First-principles data

| formula | symmetry | theory | remark | energy of mixing from Mo and Ti in the Im-3m structure [meV/atom] |
|---|---|---|---|---|
| intermetallic Ti3Mo | Fm-3m | WC | doubtful: it includes the strain energy of another functional's geometry | -77.66 |
| TiMo3 | Fm-3m | EAM (force field) | - | 11.49 |
| intermetallic TiMo | Pm-3m | PET-OMat-S (machine-learned potential) | - | -82.55 |